Simulation summary

Q: What does HSE06 give for Zn6S5Te (P3m1)?
A: The computed band gap Eg is 1.2 eV.